1. ordered Hf₀.₅Zr₀.₅O₂ in Pc, Oᵢ defect, net spin 1 μB at charge -1 and 0 μB at charge -2: r²SCAN (remark: one charge is never the lowest (negative U); such barriers missed their lab check, and real ones can be far lower) classical electron trapping barrier from configuration-coordinate potential energy curves, defect charge -1 before capture 0.49 eV
2. beta-Si₃N₄, B_Si-C_N pair, on the N site with 3 Si neighbours at a mean 1.73 Å, net spin 0 μB at charge 0 and 1 μB at charge -1: DD-r2SCAN (remark: from an extrapolated curve; such barriers missed their lab check, and real ones can be far lower) classical electron trapping barrier from configuration-coordinate potential energy curves, defect charge 0 before capture 0.17 eV
3. diamond-cubic Ge in Fd3̄m, Al_Ge-N_Ge pair, net spin 0 μB at charge 0 and 1 μB at charge -1: HISS (remark: one charge is never the lowest (negative U); the carrier changes its orbital on the way; from an extrapolated curve; such barriers missed their lab check, and real ones can be far lower) classical electron trapping barrier from configuration-coordinate potential energy curves, defect charge 0 before capture 0.01 eV, nonradiative electron capture barrier in the Marcus approximation, charge state 0 before capture 0.01 eV, Marcus barrier height for hole trapping at the defect with charge -1 0.00 eV
4. monoclinic Ga₂O₃, Sn_Ga-V_O pair, on the Ga site with 6 O neighbours at a mean 2.00 Å and the O site with 4 Ga neighbours at a mean 2.01 Å, net spin 1 μB at charge +2 and 0 μB at charge +1, in a metastable form at charge +2 and +1: DD-r2SCAN (remark: one charge is never the lowest (negative U); the pair isn't bound at some charges; the host also self-traps holes; such barriers missed their lab check, and real ones can be far lower) classical thermal barrier for hole capture from the 1D configuration-coordinate model, starting charge state +1 0.76 eV, Marcus barrier height for hole trapping at the defect with charge +1 0.73 eV
5. monoclinic HfO2 in P21/c, Al on Hf's site next to a vacancy of O, on the O site with 4 Hf neighbours at a mean 2.20 Å, net spin 1 μB at charge 0 and 0 μB at charge -1, in a metastable form at charge 0: r²SCAN (remark: such barriers missed their lab check, and real ones can be far lower) classical electron trapping barrier from configuration-coordinate potential energy curves, defect charge 0 before capture 0.02 eV, nonradiative electron capture barrier in the Marcus approximation, charge state 0 before capture 0.02 eV
6. wurtzite AlN, Mg_Al-V_Al pair, net spin 2 μB at charge +2 and 1 μB at charge +1, in a metastable form at charge +1: r²SCAN (remark: the same atoms are lower as another defect; one charge is never the lowest (negative U); such barriers missed their lab check, and real ones can be far lower) classical thermal barrier for hole capture from the 1D configuration-coordinate model, starting charge state +1 0.06 eV, Marcus barrier height for hole trapping at the defect with charge +1 0.05 eV
7. wurtzite ZnO, Mo_Zn defect, net spin 0 μB at charge +4 and 1 μB at charge +3: HSE (remark: an unsure charge correction; from an extrapolated curve; such barriers missed their lab check, and real ones can be far lower) classical electron trapping barrier from configuration-coordinate potential energy curves, defect charge +4 before capture 0.20 eV
8. InGaZnO₄ in P2/m, Al_Ga-Oᵢ pair, with its cations ordered, net spin 1 μB at charge -1 and 0 μB at charge -2, in a metastable form at charge -2: HSE (remark: one charge is never the lowest (negative U); the pair isn't bound at some charges; one vibration describes it poorly; from an extrapolated curve; such barriers missed their lab check, and real ones can be far lower) classical thermal barrier for hole capture from the 1D configuration-coordinate model, starting charge state -2 0.67 eV
9. HfSiO4 in I41/amd, Bi on Hf's site, net spin 0 μB at charge +1 and 1 μB at charge 0: HISS (remark: such barriers missed their lab check, and real ones can be far lower) classical thermal barrier for hole capture from the 1D configuration-coordinate model, starting charge state 0 0.47 eV, Marcus barrier height for hole trapping at the defect with charge 0 0.33 eV
10. bixbyite In₂O₃, Ru_In defect, on the In site with 6 O neighbours at a mean 2.18 Å, net spin 3 μB at charge +2 and 2 μB at charge +1: HISS (remark: the host also self-traps holes; such barriers missed their lab check, and real ones can be far lower) classical thermal barrier for hole capture from the 1D configuration-coordinate model, starting charge state +1 0.17 eV, Marcus barrier height for hole trapping at the defect with charge +1 0.15 eV
11. monoclinic ZrO₂, Tc_Zr defect, net spin 1 μB at charge -2 and 2 μB at charge -3: r²SCAN (remark: the spin is unsure; a lower electronic state was found; one charge is never the lowest (negative U); one vibration describes it poorly; one charge would lose its carrier to a band; such barriers missed their lab check, and real ones can be far lower) classical electron trapping barrier from configuration-coordinate potential energy curves, defect charge -2 before capture 0.85 eV
12. alpha-Al₂O₃ in R3̄c, Mn_Al defect, net spin 4 μB at charge 0 and 5 μB at charge -1: HSE (remark: the carrier changes its orbital on the way; from an extrapolated curve; such barriers missed their lab check, and real ones can be far lower) classical thermal barrier for hole capture from the 1D configuration-coordinate model, starting charge state -1 0.75 eV
13. 4H-SiC, Ge_Si-V_C pair, on the hexagonal site of Si and the quasi-cubic site of C, net spin 1 μB at charge -1 and 0 μB at charge -2: DD-r2SCAN (remark: such barriers missed their lab check, and real ones can be far lower) classical electron trapping barrier from configuration-coordinate potential energy curves, defect charge -1 before capture 0.01 eV, nonradiative electron capture barrier in the Marcus approximation, charge state -1 before capture 0.00 eV, Marcus barrier height for hole trapping at the defect with charge -2 1.83 eV
14. diamond cubic Si in Fd-3m, Al on Si's site next to B on Si's site, net spin 1 μB at charge -1 and 0 μB at charge -2: HISS (remark: the pair isn't bound at some charges; from an extrapolated curve; such barriers missed their lab check, and real ones can be far lower) classical thermal barrier for hole capture from the 1D configuration-coordinate model, starting charge state -2 0.51 eV
15. zircon-type ZrSiO₄, V_Zr defect, net spin 2 μB at charge +2 and 1 μB at charge +1: HSE (remark: the carrier changes its orbital on the way; a real capture probably passes through an excited state; from an extrapolated curve; such barriers missed their lab check, and real ones can be far lower) classical thermal barrier for hole capture from the 1D configuration-coordinate model, starting charge state +1 0.03 eV
16. cubic ZnS, Ti_Zn defect, net spin 1 μB at charge +1 and 2 μB at charge 0: HISS (remark: such barriers missed their lab check, and real ones can be far lower) classical electron trapping barrier from configuration-coordinate potential energy curves, defect charge +1 before capture 1.53 eV, nonradiative electron capture barrier in the Marcus approximation, charge state +1 before capture 1.33 eV, classical thermal barrier for hole capture from the 1D configuration-coordinate model, starting charge state 0 1.32 eV, Marcus barrier height for hole trapping at the defect with charge 0 1.25 eV
17. wurtzite GaN in P6₃mc, Fᵢ-Hᵢ pair, net spin 0 μB at charge +2 and 1 μB at charge +1: DD-r2SCAN (remark: the same atoms are lower as another defect; it has rearranged away from the named sites; one vibration describes it poorly; such barriers missed their lab check, and real ones can be far lower) classical thermal barrier for hole capture from the 1D configuration-coordinate model, starting charge state +1 0.62 eV
18. alpha-quartz SiO2 in P3221, Zr on Si's site next to a vacancy of Si, net spin 0 μB at charge -2 and 1 μB at charge -3, in a metastable form at charge -2: HSE (remark: it has rearranged away from the named sites; the same atoms are lower as another defect; a lower electronic state was found; one charge is never the lowest (negative U); an unsure charge correction; one vibration describes it poorly; such barriers missed their lab check, and real ones can be far lower) classical electron trapping barrier from configuration-coordinate potential energy curves, defect charge -2 before capture 0.13 eV, nonradiative electron capture barrier in the Marcus approximation, charge state -2 before capture 0.02 eV
19. zinc-blende InP in F4̄3m, In_P defect, net spin 1 μB at charge -1 and 0 μB at charge -2: HISS (remark: from an extrapolated curve; such barriers missed their lab check, and real ones can be far lower) classical thermal barrier for hole capture from the 1D configuration-coordinate model, starting charge state -2 1.98 eV
20. zinc-blende GaAs, Ruᵢ defect, net spin 1 μB at charge +1 and 2 μB at charge 0: DD-r2SCAN (remark: the carrier changes its orbital on the way; from an extrapolated curve; such barriers missed their lab check, and real ones can be far lower) classical thermal barrier for hole capture from the 1D configuration-coordinate model, starting charge state 0 0.17 eV
21. anatase TiO₂, V_Ti defect, net spin 2 μB at charge 0 and 1 μB at charge -1, in a metastable form at charge 0: DD-r2SCAN (remark: one charge is never the lowest (negative U); one vibration describes it poorly; such barriers missed their lab check, and real ones can be far lower) classical electron trapping barrier from configuration-coordinate potential energy curves, defect charge 0 before capture 0.12 eV
22. h-BN, B_N defect, net spin 1 μB at charge +1 and 0 μB at charge 0: DD-r2SCAN (remark: one vibration describes it poorly; from an extrapolated curve; such barriers missed their lab check, and real ones can be far lower) classical thermal barrier for hole capture from the 1D configuration-coordinate model, starting charge state 0 0.14 eV
23. tetragonal SrTiO₃ in I4/mcm, Ni_Ti defect, net spin 0 μB at charge 0 and 1 μB at charge -1: DD-r2SCAN (remark: one charge is never the lowest (negative U); depends on the cell's size; may include a distortion of the host itself; from an extrapolated curve; such barriers missed their lab check, and real ones can be far lower) classical electron trapping barrier from configuration-coordinate potential energy curves, defect charge 0 before capture 0.46 eV
24. zinc-blende Si₀.₅Ge₀.₅, Hᵢ-Oᵢ pair, an ordered alloy, net spin 1 μB at charge 0 and 0 μB at charge -1: HISS (remark: one charge is never the lowest (negative U); the carrier changes its orbital on the way; such barriers missed their lab check, and real ones can be far lower) classical electron trapping barrier from configuration-coordinate potential energy curves, defect charge 0 before capture 0.01 eV, nonradiative electron capture barrier in the Marcus approximation, charge state 0 before capture 0.01 eV, Marcus barrier height for hole trapping at the defect with charge -1 0.03 eV